Simulation summary

Within DFT-r2SCAN, a Zn atom (bonded to 5 O; 3.51 Å from the defect) at interstitial H (charge -1; as H on metal; nearest metals Ga at 1.6 Å, Zn at 1.8 Å, Zn at 2.9 Å, Ga at 3.1 Å and Zn at 3.5 Å) in InGaZnO4 in the amorphous state (remark: not checked against measurements; a learned potential made the glass; usually not the lowest form at this charge; includes a lasting rearrangement of the glass; without the cell's charged background, about 0.2 eV higher per unit of positive charge; with the core hole its sign may differ) is found to have an initial-state chemical shift of the Zn 1s binding energy from its mean in the defect-free film of 0.00 eV and a change in the atom's initial-state Zn 1s binding energy on introducing the defect of -0.26 eV.